Computed values

With r2SCAN+D4, we obtain for AcAsTe in Pnma a nuclear quadrupole resonance frequency of arsenic-75 of 124.6 MHz.
Calculations on As<sub>4</sub>S<sub>4</sub> in I-42m with r2SCAN+D4 yield a nuclear quadrupole resonance frequency of arsenic-75 of 93.6 MHz.